tetragonal CuIrHf4 [P4/mmm] / DFT (r2SCAN) / formation energy -0.4 eV atom⁻¹